Computed values

At the r2SCAN+rVV10 shifted to the HSE06 gap level, KLiPtCl₆ (space group No. 149) shows an absorption threshold for vertical transitions at α = 1 μm⁻¹ of 3.53 eV, a theoretical absorption threshold measured from the band-gap energy of 0.07 eV, an absorption threshold for vertical transitions at α = 10 μm⁻¹ of 3.65 eV, an α at 589 nm (direct transitions only) of 0.00 per μm and a photovoltaic efficiency limit of a 0.5 μm film from direct optical transitions of 1.2 %.